Al7Cr [Fm-3m], neutral chromium on the aluminum site (Cr_Al) (next to 12 Al), supercell size: 32 atoms, chemical potential limit: Al-rich
functional: PET-OMat-S (machine-learned potential)
formation energy E_f: -0.86 eV

Mg2Zn3S4Se [Cm], neutral Zn vacancy (next to 4 S), 30-atom cell, from the pure elements
functional: SOGGA11
remark: doubtful: it includes the strain energy of another functional's geometry
formation energy E_f: 4.12 eV

Sc3Ag4Ge2 [P31m], neutral Ag-on-Sc antisite, 27-atom cell, from the pure elements
functional: PET-MAD-S 1.6 (machine-learned potential)
formation energy E_f: 2.40 eV

zinc-blende beryllium polonide [F-43m], neutral polonium self-interstitial (Po_i), supercell size: 32 atoms, chemical potential limit: Po-rich
functional: SCAN+rVV10
remark: doubtful: it includes the strain energy of another functional's geometry
formation energy E_f: 6.41 eV

N8Y5Zr3 [R-3m], neutral yttrium-site vacancy (V_Y) (site 1 of 3), 32-atom cell, μi = μi(pure element)
functional: r2SCAN+SOC
remark: doubtful: it includes the strain energy of another functional's geometry
formation energy E_f: 4.95 eV

Sb6Y5Zr [C2/m], neutral antimony-site vacancy (V_Sb) (site 2 of 2), 36-atom cell, μi = μi(pure element)
functional: r2SCAN
formation energy E_f: 3.62 eV

Ir9NiTi2 [P4/mmm], neutral hydrogen interstitial (H_i), 48-atom cell, μi = μi(pure element)
functional: PBEsol
formation energy E_f: 0.10 eV

HfPdGe [P63mc], neutral Pd-on-Ge antisite, 36-atom cell, from the pure elements
functional: r2SCAN+SOC
remark: doubtful: it includes the strain energy of another functional's geometry
formation energy E_f: 1.25 eV

aluminium orthovanadate [P2/c], neutral oxygen-site vacancy (v_O) (next to 1 Al and 2 V), 24-atom cell, μi = μi(pure element)
functional: PBEsol
formation energy E_f: 3.98 eV

Ba2ZrTiO6 [Fm-3m], neutral Ba-on-Ti antisite, 40-atom cell, from the pure elements
functional: PBEsol
formation energy E_f: 9.80 eV

LiO8W2Yb [P2/c], neutral tungsten-site vacancy (V_W), 48-atom cell, μi = μi(pure element)
functional: rVV10
remark: doubtful: it includes the strain energy of another functional's geometry
formation energy E_f: 13.15 eV

Ga2Pt2ScZn2 [R-3m], neutral zinc on the scandium site (Zn_Sc), 28-atom cell, μi = μi(pure element)
functional: HSE06
remark: doubtful: it includes the strain energy of another functional's geometry
formation energy E_f: 2.09 eV

Pt2Sb3Sn [Pm], neutral platinum-site vacancy (V_Pt) (next to 5 Sb and 1 Sn), 24-atom cell, μi = μi(pure element)
functional: HSE06
remark: doubtful: it includes the strain energy of another functional's geometry
formation energy E_f: 3.72 eV

AlC2GeNb4 [P-6m2], neutral argon interstitial (Ar_i), 32-atom cell, μi = μi(pure element)
functional: r2SCAN
formation energy E_f: 7.61 eV

C6HfTa5 [C2/m], neutral carbon self-interstitial (C_i), 36-atom cell, μi = μi(pure element)
functional: r2SCAN+SOC
remark: doubtful: it includes the strain energy of another functional's geometry
formation energy E_f: 5.25 eV

Al9NiPt5 [P3m1], neutral aluminum-site vacancy (V_Al) (site 1 of 9), 45-atom cell, μi = μi(pure element)
functional: vdW-DF-C09
remark: doubtful: it includes the strain energy of another functional's geometry
formation energy E_f: 2.49 eV

rutile-type ZrO2 [P42/mnm], neutral H interstitial, 24-atom cell, O-rich
functional: MACE-MPA-0 (machine-learned potential)
formation energy E_f: 0.02 eV

SnTe5Tl2 [Fmmm], neutral tellurium on the thallium site (Te_Tl) (next to 12 Te and 2 Tl), 32-atom cell, μi = μi(pure element)
functional: PET-OMAD-S (machine-learned potential)
formation energy E_f: 1.52 eV

ZrPd14Au [P4/mmm], neutral Au-on-Pd antisite (site 5 of 5), 32-atom cell, from the pure elements
functional: HSE06
remark: doubtful: it includes the strain energy of another functional's geometry
formation energy E_f: -0.13 eV

Al3P2As [P3m1], neutral Al-on-P antisite (site 1 of 2), 24-atom cell, from the pure elements
functional: r2SCAN
remark: doubtful
formation energy E_f: 4.40 eV

BiCd2O6Y [R3], neutral hydrogen interstitial (H_i), 30-atom cell, μi = μi(pure element)
functional: LDA
remark: doubtful: it includes the strain energy of another functional's geometry
formation energy E_f: -0.99 eV

HgGa4As4S [Cm], neutral Ga vacancy (site 3 of 4), 30-atom cell, from the pure elements
functional: r2SCAN
formation energy E_f: 3.85 eV

Cu2GaAlO4 [Pmma], neutral O vacancy (next to 1 Al, 1 Cu and 2 Ga), 32-atom cell, from the pure elements
functional: BEEF-vdW
remark: doubtful: it includes the strain energy of another functional's geometry
formation energy E_f: 4.39 eV

BiPSc2 [R-3m], neutral oxygen interstitial (O_i), 28-atom cell, μi = μi(pure element)
functional: MACE-MPA-0 (machine-learned potential)
formation energy E_f: -2.09 eV